Q: What does transition-state theory on r2SCAN+rVV10 give for Mo(C6H6)2 adsorbed on a full inhibitor layer of acetylacetone (enol) (bound by Hacac + NH2* → C5H7O2* + NH3; 3.4 per nm²), less one molecule per cell, on a-Si₃N₄ surface bearing 4.3 NH₂ groups and 4.3 NH groups per nm² (slab cell with a surface area of 1.16 nm²) (remark: not checked against measurements; a structure isn't fully relaxed; one patch of a glass that a learned potential made; the slab has a lower form; with estimated vibrations)?
A: The Arrhenius desorption activation energy of the intact molecule at 250 °C is 0.58 eV, the lg(A/s⁻¹) for desorption of the undissociated molecule, T = 250 °C is 16.4, the common logarithm of k_des in s⁻¹ for the molecularly adsorbed species leaving intact at 150 °C is 9.5, the common logarithm of k_des in s⁻¹ for the molecularly adsorbed species leaving intact at 250 °C is 10.9 and the common logarithm of k_des in s⁻¹ for the molecularly adsorbed species leaving intact at 350 °C is 11.8.

Task: estimate the transition-state theory on optB88-vdW//r2SCAN+rVV10 result for the reaction Mo(PhEt)2 → C16H19Mo* + H* (by C-H scission; Mo(PhEt)2 = bis(ethylbenzene)molybdenum) at a full inhibitor layer of butanethiol (bound by BuSH → C4H9S* + ½ H2; 6.1 per nm²) on clean (110) surface of tungsten (lateral cell area 1.48 nm², under 10 Pa of gas) (remark: not checked against measurements; a structure isn't fully relaxed; from a constrained structure, not a true saddle; the inhibitors move aside, over an unknown barrier; with estimated vibrations).
Answer: Arrhenius activation energy of the reaction from the adsorbed state at 250 °C 6.34 eV, log10[k(250 °C)/s⁻¹] for the adsorbed precursor state reacting -49.5 and log10 γ (γ = reaction probability per collision) at 250 °C -61.6

Q: What does transition-state theory on r2SCAN+rVV10 give for the reaction O-H* + MoOCl4 → O-MoOCl3* + HCl on Si₀.₅Ge₀.₅(100) carrying OH on the Si and H on the Ge of each dimer, alternately on either side of the row (lateral cell area 1.22 nm², under 10 Pa of gas) (remark: this method missed its lab check on sticking probabilities; an electron probably moves on adsorption; one random arrangement of the alloy)?
A: The Arrhenius activation energy of the reaction from the adsorbed state at 250 °C is 0.76 eV, the log10 of the prefactor of the reaction from the adsorbed state in s⁻¹ at 250 °C is 11.9 and the log10[k(250 °C)/s⁻¹] for the adsorbed precursor state reacting is 4.6.

Q: What does RPBE//r2SCAN+rVV10 give for the reaction C4H9S* → C4H9* + S* at a full inhibitor layer of butanethiol (bound by BuSH + OH* → C4H9S* + H2O; 3.8 per nm²) on disordered RuO2 layer on Ru(0001), with 3.8 OH per nm² (a model of ruthenium's native oxide) (1.57 nm² cell) (remark: r2SCAN+rVV10 missed its lab check on layers' densities and losses; its electronic state is in doubt; one patch of a glass that a learned potential made)?
A: The activation energy barrier is 1.41 eV.

Q: What does transition-state theory on rev-vdW-DF2//r2SCAN+rVV10 give for the reaction [C4H9S]* + InMe3 → Me* + [C4H9S]InMe2 (InMe3 = trimethylindium) at a full inhibitor layer of butanethiol (bound by BuSH → C4H9S* + ½ H2; 5.6 per nm²), less one molecule per cell, on TiN(100) (clean surface) (lateral cell area 1.78 nm², under 10 Pa of gas) (remark: not checked against measurements; in the adsorbed product the ligand only bridges to the surface; the reference layer relaxed to a lower form; the separated products may be too high; with estimated vibrations)?
A: The log10 of the first-order rate constant for desorption of the gaseous product in s⁻¹ at 250 °C is 9.7.

Q: What does transition-state theory on rev-vdW-DF2//r2SCAN+rVV10 give for the reaction MoO2Cl2 → MoO2Cl* + Cl* at a full inhibitor layer of (dimethylamino)trimethylsilane (bound by SiMe3(NMe2) + H* → SiC3H9* + C2H7N; 2.8 per nm²), less one molecule per cell, on (0001)-oriented wurtzite ZnO with a hydroxyl-terminated surface carrying 5.6 bridged OH groups/nm² (lateral cell area 1.44 nm², under 10 Pa of gas) (remark: not checked against measurements; the polar slab has an unscreened field; the product can fall back, so it assumes a further step that takes 1 s; with estimated vibrations)?
A: The base-10 logarithm of the per-site net rate in s⁻¹ at 250 °C, assuming no competing reactions is 3.3, the base-10 logarithm of the per-site net rate in s⁻¹ at 400 °C, assuming no competing reactions is 2.4 and the base-10 logarithm of the per-site net rate in s⁻¹ at 550 °C, assuming no competing reactions is -0.2.

Q: What does r2SCAN+rVV10 give for the reaction O-H* + InMe3 → O-InMe2* + CH4 (InMe3 = trimethylindium) at a full inhibitor layer of butanethiol (bound by BuSH + OH* → C4H9S* + H2O; 3.3 per nm²), less one molecule per cell, on a-HfO₂ with an OH site density of 6.7 sites/nm² (slab cell with a surface area of 1.19 nm²) (remark: one patch of a glass that a learned potential made)?
A: The H–C distance between the reacting atoms in the transition state is 1.51 Å, the In–O distance between the reacting atoms in the transition state is 2.75 Å, the O–H distance between the reacting atoms in the transition state is 1.15 Å and the In–C distance between the reacting atoms in the transition state is 2.44 Å.

Task: estimate the transition-state theory on HSE06-D3(BJ)//r2SCAN+rVV10 result for the reaction O-H* + CCTBA → O-Co2(CO)6(C6H10·H)* (CCTBA = dicobalt hexacarbonyl tert-butylacetylene) on methylated amorphous SiO₂ with 2.8 Si-CH₃/nm² and 1.4 OH/nm² (model of SiOCH) (lateral cell area 1.45 nm², under 10 Pa of gas) (remark: r2SCAN+rVV10 missed its lab check on sticking probabilities; a lower path may exist; one patch of a glass that a learned potential made; the product can fall back, so it assumes a further step that takes 1 s; the slab may have a lower form; with estimated vibrations).
Answer: base-10 logarithm of the per-site net rate in s⁻¹ at 150 °C, assuming no competing reactions -20.7, base-10 logarithm of the per-site net rate in s⁻¹ at 250 °C, assuming no competing reactions -18.1, base-10 logarithm of the per-site net rate in s⁻¹ at 350 °C, assuming no competing reactions -17.7 and base-10 logarithm of the per-site net rate in s⁻¹ at 450 °C, assuming no competing reactions -17.5

Q: What does transition-state theory on rev-vdW-DF2//r2SCAN+rVV10 give for the reaction [C6H6N]* + Si2Cl6 → Cl* + [C6H6N]Si(SiCl3)Cl2 at a full inhibitor layer of aniline (bound by aniline → C6H6N* + ½ H2; 5.4 per nm²) on clean (111) surface of copper (lateral cell area 1.48 nm², under 10 Pa of gas) (remark: not checked against measurements; a higher saddle may lie on the way; a surface atom is drawn up, over an unknown barrier; an inhibitor lifts off the surface, over an unknown barrier; an unconfirmed saddle; with estimated vibrations)?
A: The Arrhenius activation energy of the reaction from the adsorbed state at 400 °C is 1.55 eV, the log10[k(400 °C)/s⁻¹] for the adsorbed precursor state reacting is 1.5, the base-10 logarithm of the reverse rate coefficient in s⁻¹ at 400 °C is 1.5 and the log10 γ (γ = reaction probability per collision) at 400 °C is -14.0.

Q: What does r2SCAN+rVV10 give for an inhibitor layer of bis(dimethylamino)dimethylsilane (bound by SiMe2(NMe2)2 + H* → SiC4H12N* + C2H7N) on wurtzite CoO(0001) with 5.7 bridging OH per nm² (a model of cobalt's native oxide) (1.40 nm² cell, 0.7 molecules per nm²) (remark: this form may be reached only by further steps)?
A: The highest occupied state of the slab referenced to the vacuum level is -3.89 eV and the lowest unoccupied eigenvalue of the slab, aligned to the vacuum level is -2.96 eV.

Task: estimate the transition-state theory on optB88-vdW//r2SCAN+rVV10 result for the reaction [C4H7O]* + Ru(tmm)(CO)3 → [C4H7O]Ru(tmm)(CO)2* + CO (Ru(tmm)(CO)3 = tricarbonyl(trimethylenemethane)ruthenium) at a full inhibitor layer of butanal (bound by butanal → C4H7O* + ½ H2; 5.9 per nm²), less one molecule per cell, on clean (110) surface of molybdenum (lateral cell area 1.54 nm², under 10 Pa of gas) (remark: not checked against measurements; from a constrained structure, not a true saddle; the final products' energy is unknown; with estimated vibrations).
Answer: base-10 logarithm of the per-site net rate in s⁻¹ at 150 °C, assuming no competing reactions -27.9 and base-10 logarithm of the per-site net rate in s⁻¹ at 250 °C, assuming no competing reactions -23.1

Q: What does r2SCAN+rVV10 give for the reaction Hf(NMe2)4 → Hf(NMe2)3* + NMe2* (Hf(NMe2)4 = tetrakis(dimethylamido)hafnium) at a full inhibitor layer of butanethiol (bound by BuSH → C4H9S* + ½ H2; 6.5 per nm²) on NiAl(110) (clean surface) (slab cell with a surface area of 0.92 nm²) (remark: a surface atom is drawn up, over an unknown barrier; an inhibitor lifts off the surface, over an unknown barrier; an unconfirmed saddle; includes a rearrangement of the surface)?
A: The Bader atomic charge of the Ni atom taking part in the reaction, at the transition state is 0.25 e, the Bader atomic charge of the Hf atom taking part in the reaction, at the transition state is 2.28 e and the Bader atomic charge of the N atom taking part in the reaction, at the transition state is -1.14 e.

Q: What does transition-state theory on HSE06-D3(BJ)//r2SCAN+rVV10 give for the reaction Ge-H* + MoCl5 → Ge-Cl* + MoHCl4 on Ge(100)-(2×1):H with one H per dimer atom (lateral cell area 1.28 nm², under 10 Pa of gas) (remark: r2SCAN+rVV10 missed its lab check on sticking probabilities; a lower path may exist; an electron probably moves on adsorption; its electronic state is in doubt; with estimated vibrations)?
A: The log10[k(250 °C)/s⁻¹] for the adsorbed precursor state reacting is 7.3.

Q: What does transition-state theory on optB88-vdW//r2SCAN+rVV10 give for tricarbonyl(trimethylenemethane)ruthenium adsorbed on a full inhibitor layer of imidazole (bound by imidazole → C3H3N2* + ½ H2; 4.4 per nm²), less one molecule per cell, on bare Ru(0001) (1.57 nm² cell) (remark: not checked against measurements; with estimated vibrations)?
A: The Arrhenius desorption activation energy of the intact molecule at 250 °C is 0.77 eV, the common logarithm of k_des in s⁻¹ for the molecularly adsorbed species leaving intact at 150 °C is 8.3, the common logarithm of k_des in s⁻¹ for the molecularly adsorbed species leaving intact at 250 °C is 10.1 and the common logarithm of k_des in s⁻¹ for the molecularly adsorbed species leaving intact at 350 °C is 11.3.

Q: What does transition-state theory on r2SCAN+rVV10 (no better than guessing on published processes) give for the initial uptake of tricarbonyl(trimethylenemethane)ruthenium with no inhibitor on bare Ru(0001) versus hydroxylated hexagonal La2O3(0001), with 10.0 OH per nm² (precursor pressure of 10 Pa) (remark: this method missed its lab check on sticking probabilities; first steps on ideal surfaces, not a film's selectivity; the slab has a lower form; this approach missed its lab check on selectivity; uptake on Ru(0001) may be too high)?
A: The log10 of the Ru(0001)/La₂O₃ uptake rate ratio at 150 °C is 4.8.

Q: What does transition-state theory on ωB97M-V//r2SCAN+rVV10 give for the reaction Mo(NtBu)2(NMe2)* + H2 → MoH(NtBu)2* + HNMe2 on hydroxylated monoclinic ZrO2(-111), with 4.5 bridging OH per nm², carrying the product of O-H* + Mo(NtBu)2(NMe2)2 → O-Mo(NtBu)2(NMe2)* + HNMe2 (1.33 nm² cell, gas at 10 Pa) (remark: not checked against measurements)?
A: The Arrhenius activation energy of the reaction from the adsorbed state at 250 °C is 1.95 eV, the log10[k(250 °C)/s⁻¹] for the adsorbed precursor state reacting is -8.2, the base-10 logarithm of the reverse rate coefficient in s⁻¹ at 250 °C is -5.5, the k_B T² d ln k_des/dT for the gaseous product at 250 °C is 0.85 eV, the log10 of the first-order rate constant for desorption of the gaseous product in s⁻¹ at 250 °C is 9.5 and the log10 γ (γ = reaction probability per collision) at 250 °C is -21.0.